Computed values

- BiGeTe$_{3}$ (No. 148), temperature: 900, bands: hse06, doping: 20: Boltzmann transport at a constant relaxation time (r²SCAN's bands fitted to HSE06's, with spin-orbit coupling) p-type Seebeck coefficient S (CRTA, p = 10²⁰ cm⁻³, T = 900 K) 243 uV/K, hole conductivity effective mass m*$_{c}$ (p = 10²⁰ cm⁻³, T = 900 K) 0.69 m0, complexity factor (p-type, 10²⁰ carriers/cm³, 900 K) 1.8, p-type PF_max (900 K, τ = 10 fs) 29.6 μW/(cm K²), peak thermoelectric power factor (PF) for holes along the most favourable axis at 900 K with a constant relaxation time of 10 fs 34.0 μW/(cm K²), p-type PF_best/PF_worst at 900 K and the optimal doping for the best axis 1.6